Calculated properties

Compound; Space group; Case; Functional; Remark; Result
alpha-GeSe; Pnma; interstitial Li; r²SCAN+rVV10; this charge state isn't settled; "distance from the Li atom to its nearest neighbour, Se (charge +1) 2.43 Å; distance from the Li atom to its nearest neighbour, Se (charge -1) 2.41 Å"
ZnMgSe2; P-4m2; Li_Zn, chemically ordered alloy; r²SCAN+rVV10; -; "distance from the Li atom to its nearest neighbour, Se (charge 0) 2.44 Å; displacement of the Li atom from the lattice site (charge 0) 0.26 Å"